DFT results

Rb2HfCl6 [R-3], (0001) surface, 11.6 Å film
functional: DFT-PBEsol
surface energy γ: 0.06 J/m2

cobalt thallium selenide (Co<sub>2</sub>TlSe<sub>2</sub>) [I4/mmm], (1 0 1) surface plane, 10.9-Å-thick slab
functional: DFT (LDA)
remark: doubtful: it includes the strain energy of another functional's geometry
surface energy γ: 0.80 J/m2

In<sub>3</sub>GaP<sub>3</sub>Sb(0 1 0) [Amm2], 8.4-Å-thick slab
functional: DFT (r2SCAN)
surface energy γ: 0.72 J/m2

Hf<sub>2</sub>Ta<sub>2</sub>CN<sub>3</sub>(11-20) [P-3m1], 4.6-Å-thick slab
functional: DFT (r2SCAN)
surface energy γ: 2.83 J/m2

barium thorium copper selenide (Ba<sub>2</sub>ThCu<sub>2</sub>Se<sub>5</sub>) [C2/m], (0 1 0) surface plane, 8.4-Å-thick slab
functional: SevenNet-0 (machine-learned potential)
surface energy γ: 0.45 J/m2

Mn<sub>4</sub>AuC<sub>2</sub>As(11-20) [P-6m2], 7.4-Å-thick slab
functional: MACE-MPA-0 (machine-learned potential)
surface energy γ: 1.49 J/m2

hafnium titanium nitride (HfTiN<sub>2</sub>) [I4<sub>1</sub>/amd], (0 0 1) surface plane, 8.7-Å-thick slab
functional: DFT-PBEsol
surface energy γ: 1.65 J/m2

calcium metaplumbate(1 0 0) [Pnma], 11.8-Å-thick slab
functional: MS-B86bl
remark: doubtful: it includes the strain energy of another functional's geometry
surface energy γ: 0.83 J/m2